DFT results

## Sc3Ni2Zn (space group P4/mmm)
HSE06 results
formation energy: -0.47 eV per atom

## monoclinic WNbRuCu (space group P2/m, monoclinic)
LDA results
formation energy: 0.10 eV per atom